Computed values

With r2SCAN+rVV10, we obtain for Cl/Cu(110) with 1.4 Cl atoms nm⁻² adsorbed on the originally clean surface (0.72 nm² supercell) (remark: from a provisional projection) an initial-state average ICOHP of the back bonds to Cu left unbroken, for surface Cu that gains 1 added Cl neighbours of -0.93 eV and a post-modification mean ICOHP of surviving Cu-Cu back bonds at surface Cu bonded to 1 added Cl of -0.84 eV.